| compound | space group | system | functional | remark | result |
|---|---|---|---|---|---|
| gas-phase dissociation Mg(OiPr)2⁻ → Mg(OiPr) + OiPr⁻ | - | - | ωB97M-V//ωB97X-D3(BJ) | not checked against measurements | dissociation energy at 0 K 2.71 eV |
| the reaction Cu(CF2C(O)CHC(CF3)O)(hfac)* → Cu(CF2C(O)CHC(CF3)O)* + hfac* on Al/Cu-terminated η2-CuAl(001) (axes b < c < a) | - | hfac: hexafluoroacetylacetonate | optB88-vdW//rev-vdW-DF2 | the same calculation in rev-vdW-DF2 missed its lab check; only an estimate, as no saddle converged; further bonds break past the saddle | forward activation barrier from the adsorbed reactant 0.34 eV |
| Ag at the Σ3 (112)[1-10] symmetric tilt grain boundary in fcc Ir | - | one solute atom per 0.72 nm² | RPBE | only its sign in r2SCAN was checked against measurements | Rice-Wang embrittlement energy per solute atom, signed negative for embrittlers and positive for cohesion enhancers, solute at its lowest-energy site on either fracture surface -1.65 eV |
| SiH<sub>2</sub>I<sub>2</sub>(ads) → SiHI<sub>2</sub>(ads) + H(ads) on Me-amd-precovered (3.2 nm⁻²) Co/Si-terminated CoSi(100) | - | 1.56 nm² cell, Me-amd: N,N'-dimethylacetamidinate | optB88-vdW//rev-vdW-DF2 | the same calculation in rev-vdW-DF2 missed its lab check on clean surfaces' barriers; it may split as it lands; the layer has a lower arrangement that the search missed; the barrier may be too low, as DFT didn't follow the whole path | forward activation barrier from the adsorbed reactant 0.79 eV |
| bare Co(0001) | - | Si atom (in C5H16NSi2; bonded to N and 3 C) of reacted SiMe3(NHSiMe3) (split into C5H16NSi2 (on Co) and CH3 (on Co)), coverage 0.68 per nm² | r²SCAN ΔSCF on r²SCAN+rVV10 geometries | not checked against measurements; other products may be lower | core-level Si 2p3/2 binding-energy shift (relative to Si bonded to N and 3 C in gaseous SiMe3(NHSiMe3), after adding the adsorbate-free surface's work function) -0.28 eV; initial-state part of the Si 2p3/2 shift (relative to Si bonded to N and 3 C in gaseous SiMe3(NHSiMe3), after adding the adsorbate-free surface's work function) 1.45 eV; final-state (screening) part of the Si 2p3/2 shift (relative to Si bonded to N and 3 C in gaseous SiMe3(NHSiMe3), after adding the adsorbate-free surface's work function) -1.73 eV |
| m-HfO<sub>2</sub> | - | defect pair of Si substituting for Hf and W substituting for Hf, net magnetization 1 μB (q = -1), 2 μB (q = -2), metastable geometry for q = -2 | HSE06 hybrid DFT | may be a broken-symmetry spin state; such values missed their lab check | ΔE<sub>rel</sub> at q = -1, initial geometry q = -2 1.17 eV; S<sub>HR</sub> in charge state -1, from the geometry of charge state -2 22; effective vibrational energy ħΩ of the charge -1 state along the -1/-2 configuration coordinate 48 meV; ΔE<sub>rel</sub> at q = -2, initial geometry q = -1 1.00 eV; S<sub>HR</sub> in charge state -2, from the geometry of charge state -1 20; effective vibrational energy ħΩ of the charge -2 state along the -1/-2 configuration coordinate 43 meV |
| P on 1L 1T-HfS<sub>2</sub> (one adsorbed atom) | - | - | r²SCAN+rVV10 | - | nearest-neighbor S distance at the saddle point of the minimum-barrier hop 2.08 Å; height above the topmost atom of the clean surface at the saddle point of the lowest-barrier hop 0.86 Å; Bader charge in the transition state (TS) of the easiest hop 0.02 e; magnitude of the adatom's Hirshfeld spin moment at the transition state of the lowest-barrier hop 0.32 μB |
| amorphous In-Ga-O with In:Ga = 1:5 | - | Ga atom (bonded to 4 O; to 5 O without the defect; 2.44 Å from the defect) at an O vacancy (charge +2; the missing O was bonded to 1 In and 2 Ga; nearest metals Ga at 2.2 Å, Ga at 2.4 Å, Ga at 2.8 Å, Ga at 2.8 Å and In at 2.9 Å) | LAK on r²SCAN geometries | such values missed their lab check; a learned potential made the glass | quadrupole interaction constant C_Q of the ⁷¹Ga nucleus -15.8 MHz |
| gas-phase dissociation Pt(CO)3(PMe3) → Pt(CO)2(PMe3) + CO | - | - | PBE0-D3(BJ)//ωB97X-D3(BJ) | not checked against measurements | D_0 0.91 eV |
| (2×1)-reconstructed Ge(100) with one H on every dimer atom after H→F exchange of 1.6 per nm² | - | lateral cell area of 1.28 nm² | r²SCAN+rVV10 | - | n<sub>bb</sub>,broken per simulation cell 0 |
| the product complex of the gas-phase protolysis TaH3I2 + H2 → TaH4I + HI | - | singlet | ωB97X-D3(BJ) | - | H–I separation for the bond created by the reaction 1.62 Å; H–I Mayer BO (bond made in the reaction) 0.94 |
| In diffusion along the Σ7 (21-30)[0001] symmetric tilt grain boundary in hcp Ru | - | - | RPBE | the same calculation in r2SCAN missed its lab check | activation energy Q for diffusion parallel to [0001], incl. any defect formation 3.31 eV |
| β-Si<sub>3</sub>N<sub>4</sub>(0001) with a mixed termination of 6.0 NH<sub>2</sub> nm⁻² and 6.0 NH nm⁻² | - | etch step (*N)SiF3 + H2S(g) → *NH + SiF3(SH)(g) (H2S breaking the last Si-N back bond; once the site has reacted with 2 HF; the site also has a dative bond), periodic slab with a lateral area of 1.50 nm² | RPBE//r²SCAN+rVV10 | not checked against measurements; other bonds change too; the reference surface relaxed to a lower form | overall reaction energy (isolated reactants to isolated products) -0.24 eV; reaction energy from separated reactants to adsorbed products -0.11 eV; E<sub>des</sub> of the gaseous product -0.13 eV |
| O diffusion along the coincidence interface of Ir(111) with bcc Ta(110) | - | matched at 6:5 surface cells, rotated by 19.5°, Ta strained by 0.8% and -1.3% | RPBE | the same calculation in r2SCAN missed its lab check; an idealized interface; metastable, as the host can rebuild around the defect; the defect probably lies lower away from the interface | activation energy Q for diffusion parallel to [-101], incl. any defect formation 0.05 eV; activation energy Q for diffusion parallel to [1-21], incl. any defect formation 3.43 eV; minimum activation energy over directions, referenced to bulk diffusion -2.58 eV; ΔQ + E<sub>seg</sub> for the direction of lowest activation energy, with ΔQ = Q<sub>gb</sub> − Q<sub>bulk</sub> -5.33 eV |
| c-In<sub>2</sub>O<sub>3</sub> | - | Tc substituting for In, 6-fold O-coordinated In site, mean distance 2.18 Å, total magnetic moment 2 μB for q = +2 and 3 μB for q = +1, metastable configuration for q = +2 | DD-r²SCAN | such values missed their lab check | vertical luminescence energy for conduction-band electron capture, initial defect charge +2 1.42 eV; vertical photoionization energy for electron emission from charge state +1 3.30 eV |
| H diffusing outward at the Pd(111) surface | - | least strongly bound atom of the H adlayer (10.1 nm⁻², 6 per cell), from its lowest-energy site within 2.15 Å below the surface to its lowest-energy adsorption site, other adatoms remaining on the surface | rev-vdW-DF2 | not checked against measurements | E<sub>a</sub> (overall, without ZPE) 0.06 eV; shift in activation energy due to zero-point vibrations 0.07 eV; frequency prefactor evaluated at 300 °C 5.5e+12 s⁻¹ |
| interstitial H in a non-crystalline In-W-Zn mixed oxide (In:W:Zn = 3:1:2 by moles of metal) | - | sample #4, 155 atoms | HSE06 hybrid DFT | a learned potential made the glass; not checked against measurements; the RPA puts such levels lower in energy | E<sub>c</sub> − E(+1/-1) between the ground-state sites of the two charge states (q = -1: hydride only) -0.56 eV; +1/-1 transition level depth below the conduction band edge, from the global-minimum site of each charge state -0.24 eV |
| amorphous Ga-Zn-O with Ga:Zn = 1:2 | - | O atom (bonded to 4 Zn at 1.94 to 2.23 Å), sample 4, generated by quenching, no defect introduced | r2SCAN meta-GGA | such values missed their lab check; a learned potential made the glass; the sign means little, as η is near 1 | ¹⁷O NMR quadrupolar coupling parameter C_Q -0.60 MHz; EFG asymmetry parameter η 0.99 |
| bare (-111) surface of monoclinic ZrO<sub>2</sub> | - | Al atom (bonded to 3 Cl, and to O of the surface) of intact adsorbed AlCl3, adsorption density 0.75 nm⁻² | r²SCAN ΔSCF on r²SCAN+rVV10 geometries | its lab check passed, but had no case like this; its calibration, in a metal, may not carry over; at best metastable, as a reacted form is lower | E<sub>B</sub>(Al 2p3/2) (adsorbate-free surface E<sub>vac</sub> = 0, calibrated to one experimental line) 79.73 eV |
| Hf(NH)Br<sub>4</sub>* → Hf(HBr)NBr<sub>3</sub>* on Hf/N-terminated HfN(100) | - | - | harmonic transition-state theory on optB88-vdW//rev-vdW-DF2 | the same calculation in rev-vdW-DF2 missed its lab check on barriers; no saddle was found on the path | log₁₀ of the forward rate constant k<sub>f</sub> (s⁻¹) at 200 °C -9.4; log₁₀ of the forward rate constant k<sub>f</sub> (s⁻¹) at 300 °C -5.3; log₁₀ of the forward rate constant k<sub>f</sub> (s⁻¹) at 400 °C -2.3 |
| bare NiAl(110) | - | ordered monolayer of the amine C6H7N (R-NH2 → RNH2*, R = phenyl), 4.33 molecules per nm², 2 per cell | BEEF-vdW on rev-vdW-DF2 geometries | this kind of calculation missed its lab check; such changes were mostly too negative | work function difference (coated minus uncoated) -2.12 eV |
| amorphous InGaZnO_x (In/Ga/Zn molar ratio 3/2/1) | - | O atom (bonded to 1 In and 2 Ga; 3.41 Å from the defect) at an O vacancy holding one H (charge +1; as H on metal; the missing O was bonded to 1 In, 1 Ga and 1 Zn; nearest metals Ga at 1.7 Å, In at 2.0 Å, Zn at 3.2 Å, Ga at 3.2 Å and In at 3.7 Å) | LAK on r²SCAN geometries | such values missed their lab check; a learned potential made the glass; includes a lasting rearrangement of the glass | ¹⁷O NMR quadrupolar coupling parameter C_Q 3.73 MHz |
| ZrSiO<sub>4</sub> | I4<sub>1</sub>/amd, tetragonal | Y substituting for Zr, overall spin moment 1 μB when the defect charge is 0, 0 μB when it is -1 | HSE06 hybrid DFT | depends on the cell's size | configuration-coordinate difference ΔQ between the q = 0 and q = -1 equilibrium geometries 2.96 amu^½ Å; largest atom displacement on changing charge state, 0/-1 0.40 Å |
| Si | P6<sub>3</sub>/mmc, hexagonal | Li interstitial at the I3 (T2) stacking fault on (0001), in the q = +1 charge state | PBEsol on rescaled r²SCAN geometries (VASP) | not checked against measurements | minimum segregation energy over sites in or beside the fault (negative for attraction) 0.015 eV |
| HCl-mediated In–N bond scission in the InN model cluster In(OH)F(H<sub>2</sub>O)-NHIn(OH)<sub>2</sub>(H<sub>2</sub>O) in water | - | explicit solvation by 3 extra waters, 1 molar etchant in preassociated form, bond from metal to entering group formed first | PBE0-D3(BJ)/SMD//B3LYP-D4 | this method missed its lab check; the change with temperature is unreliable; the metal has fewer neighbors than in many solids, so may react far more easily than its film; the metal may hold too few waters; ωB97M-V's barriers on metals are below measured ones; forms with a further bridge, which can be much lower, were left out | log₁₀(k<sub>TST</sub>/s⁻¹) per bond (80 °C, [preassociated etchant] = 1 M) 3.9 |
| amorphous In-Zn-O with In:Zn = 1:2 | - | 13 O atoms (those within 4 Å of the defect) at an O vacancy (charge 0; the missing O was bonded to 2 In and 1 Zn; nearest metals Zn at 1.6 Å, In at 1.7 Å, In at 1.8 Å, In at 3.3 Å and Zn at 3.6 Å) | r2SCAN meta-GGA | not checked against measurements; a learned potential made the glass | initial-state ⟨E<sub>B</sub>(defect) − E<sub>B</sub>(no defect)⟩ for the O 1s level of the same atoms 0.06 eV |
| tetragonal perovskite BaTiO<sub>3</sub> | - | Sc substituting for Ba | r²SCAN with HSE06 band edges + a hydrogenic model with r²SCAN's band mass | the perfect host is probably unstable at 0 K; less sure for a partly filled d or f shell; the host's gap is unsure; this method missed its lab check | donor level (+/0) above E<sub>v</sub> 3.31 eV; donor level (+/0) below E<sub>c</sub> 0.00 eV |
| the aqueous cleavage of the Si-N bond of SiCl(OH)2-NHSiH3 (a cluster model of nitride with leftover Cl) by two HF | - | 3 further explicit waters, etchant at 1 mol/L, its parts already together, associative path | ωB97M-V/SMD//B3LYP-D4 | this method missed its lab check | G(product complex) − G(separated reactants) at 25 °C -71.9 kJ/mol |
| cubic BN | - | defect pair of C substituting for N and Si substituting for B, charge +1, spin 1/2, about C3v symmetry, nucleus: N with 4 B at 1.56 Å, 4.95 Å from the atom with the most spin, mean of 3 alike | PBEsol on HSE06 geometries | probably depends on the cell's size | ¹⁴N Fermi contact hyperfine constant 0.56 MHz; ¹⁴N anisotropic hyperfine constant b (A∥ = a + 2b) 0.91 MHz; ¹⁴N nuclear quadrupole coupling constant 0.09 MHz; local spin population from Voronoi analysis 0.014 electrons |
| pristine copper (111) substrate | - | C atom (in C10H10La; bonded to H, 2 C and La; one of 10 alike) of reacted LaCp3 (split into C10H10La (on Cu) and C5H5 (on Cu)), adsorption density 1.14 nm⁻² | r²SCAN ΔSCF on r²SCAN+rVV10 geometries | its lab check passed, but had no case like this; other products may be lower; a charge-transfer final state, so the main line may lie higher | C 1s core-level binding energy (CLBE, Fermi-level reference, aligned to one measured peak) 284.64 eV |
| alpha-cristobalite SiO<sub>2</sub> (101) surface carrying 4.9 × 10¹⁴ single silanols/cm² | - | band of the symmetric Si-C stretch of CH3 bonded to Si (mixed with the symmetric Si-O stretch of O bonded to two Si; motion of the slab's own bonds; one mode per cell) at the reacting site after the step O-H* + SiMe3Cl → O-SiMe2Cl* + CH4, lateral cell size 1.6 nm² | DFT (PBEsol) | not checked against measurements; the product may have lower forms; less sure, as it couples to atoms that were held | IR band intensity per simulation cell (electric field along the surface normal) 6.8 km/mol |
| ScCl<sub>2</sub>(H<sub>2</sub>O)-OSc(OH)<sub>2</sub>(H<sub>2</sub>O) cluster model of Sc<sub>2</sub>O<sub>3</sub> at the fourth transition state of its aqueous Sc-O bond cleavage by HF<sub>2</sub>⁻ | - | 3 further explicit waters, etchant at 1 mol/L, a path on which the metal first binds the new group; at this point: Sc-O breaks | B3LYP-D4/C-PCM | - | interatomic distance r(Sc-O) for the bond to the departing group 3.246 Å; abs(ν<sub>imag</sub>) 89 cm-1 |